DFT results

Crystal & Space group & System & Functional & Remark & Result \\
\hline
hexagonal TaSi2 & P6222 & Pt solute, rich limits set by the pure elements or spontaneous vacancies, ignoring other compounds & optB86b-vdW on r2SCAN geometries & not checked against measurements & equilibrium activation energy of diffusion as an interstitial, from its most stable site (Ta-rich) 4.58 eV; equilibrium activation energy of diffusion as an interstitial, from its most stable site (Si-rich) 3.90 eV \\
trigonal Te & P3121 & As on a lattice site & HSE06 + a hydrogenic model with r2SCAN's band mass & an unsure finite-size correction; spin-orbit coupling matters here, and is left out; this method missed its lab check & transition level above valence band (0/-1) 0.00 eV; transition level below conduction band (0/-1) 0.72 eV \\